Formula	Symmetry	Case	Theory	Result
zinc-blende CdSe	-	uniaxially strained by +3% along [111], zero transverse strain	r²SCAN	mean distance to the nearest neighbour 2.681 Å; shortest distance from Cd to its first shell of neighbours 2.681 Å; longest distance from Cd to its first shell of neighbours 2.697 Å
TaCo₂In	Fm-3m	at the lattice parameters of TaRu₂In	GGA-PBEsol	magnetic moment 0.50 μB per atom